Simulation summary

## TiMoS3Se (space group P3m1, No. 156), +0.75% uniaxial deformation along [11-20]
vdW-DF-cx results
theoretical band gap: 0.00 eV

## CuGa2AsS2 (space group I-4m2, No. 119), -2% uniaxial deformation along [100]
HSE06 results
volume: 20.1 Å³/atom